1. MgZrRhAl (F-43m): PET-OMat-S (machine-learned potential) lowest optical phonon frequency at Γ (imaginary shown as negative) 154.6 cm^-1